Computed values

formula & symmetry & case & method & remark & result \\
\hline
Ni2TeO6 & P42/mnm & - & PBE & - & N(E) within ~0.4 eV of EF 0.424 states/eV per atom \\
Hf3CN2 & C2/m & - & WC & - & N(E) within ~0.4 eV of EF 0.255 states/eV per atom \\
Ta2W2Se3Te5 & P3m1 & - & BLYP & doubtful & N(E) within ~0.4 eV of EF 0.423 states/eV per atom \\
SnMo6S8 Chevrel phase & - & - & LDA & doubtful & N(E) within ~0.4 eV of EF 0.471 states/eV per atom \\
Ga5In5CoLa2 & I-4m2 & +0.5% biaxial strain in the (100) plane & PBE & - & N(E) within ~0.4 eV of EF 0.397 states/eV per atom; energy relative to the unstrained structure 0.284 meV/atom; average in-plane stress (tensile positive) 0.361 GPa \\
monoclinic Bi2Rh & - & -3% biaxial strain in the (001) plane & PBEsol & - & N(E) within ~0.4 eV of EF 0.358 states/eV per atom; energy relative to the unstrained structure 26.09 meV/atom; average in-plane stress (tensile positive) -5.813 GPa \\
Ta3Ti3C4Si2 & P3m1 & - & AM05 & - & N(E) within ~0.4 eV of EF 0.371 states/eV per atom \\
CuPb4Se4S4 & R3m & - & LDA & - & N(E) within ~0.4 eV of EF 0.576 states/eV per atom \\
C14 WFe2 & - & - & PBE & doubtful & N(E) within ~0.4 eV of EF 1.149 states/eV per atom; maximum local spin moment 1.026 μB \\
CaTi2S4 & I41/amd & - & PBEsol & - & N(E) within ~0.4 eV of EF 0.623 states/eV per atom; near-EF spin polarization 49.25 %; maximum local spin moment 0.564 μB; ΔE relative to P2/m 126.4 meV/atom \\
Al16Hf3Sr3 & C2/m & -1% biaxial strain in the (001) plane & PBE & - & N(E) within ~0.4 eV of EF 0.391 states/eV per atom; average in-plane stress (tensile positive) -1.441 GPa \\
PbSi7C4Ge4 & P3m1 & - & PBEsol & - & N(E) within ~0.4 eV of EF 0.272 states/eV per atom \\
Ni2Mn3Si & Fd-3m & +1.5% biaxial strain in the (001) plane, other dimensions held & r²SCAN+rVV10 & - & N(E) within ~0.4 eV of EF 0.368 states/eV per atom; near-EF spin polarization 8.76 %; maximum local spin moment 3.649 μB \\
Hf4S2Se3Te3 & P3m1 & - & PBE+D3(BJ) & doubtful & N(E) within ~0.4 eV of EF 0.204 states/eV per atom \\
AlGaPt10P2 & Pmmm & +3% uniaxial strain along [100] & PBEsol & - & N(E) within ~0.4 eV of EF 0.210 states/eV per atom; energy relative to the unstrained structure 6.279 meV/atom; uniaxial stress σ (positive in tension) 4.587 GPa \\
VTaC2 & P3m1 & - & revPBE & - & N(E) within ~0.4 eV of EF 0.577 states/eV per atom; near-EF spin polarization -0.93 %; maximum local spin moment 0.348 μB \\
VO2 & P21/c & - & PBEsol & - & N(E) within ~0.4 eV of EF 0.425 states/eV per atom; near-EF spin polarization 85.36 %; maximum local spin moment 0.812 μB \\
Zr2TiN3 & C2/m & C2/m order with 44% unlike pairs & PBEsol & - & N(E) within ~0.4 eV of EF 0.373 states/eV per atom \\
InCu3O2 & Cmme & - & r²SCAN & - & N(E) within ~0.4 eV of EF 0.223 states/eV per atom \\
MnCoPt & I4mm & on the lattice of MnCoNi & PBEsol & - & N(E) within ~0.4 eV of EF 0.970 states/eV per atom; maximum local spin moment 1.684 μB \\
AlB2As3 & P-6m2 & at 2 GPa & optB88-vdW & - & N(E) within ~0.4 eV of EF 0.263 states/eV per atom \\
Al8CoY2 & P4/mmm & on the lattice of Y2CoGa8 & PBE & - & N(E) within ~0.4 eV of EF 0.333 states/eV per atom \\
CrMo2N3 & Cmc21 & - & r²SCAN & - & N(E) within ~0.4 eV of EF 0.617 states/eV per atom \\
RuCo2NiSi8 & C2/m & at 12 GPa & LDA & - & N(E) within ~0.4 eV of EF 0.332 states/eV per atom \\